DFT results

GeMn2Ni3 (R-3m, no. 166)
functional: r2SCAN
compression modulus: 155 GPa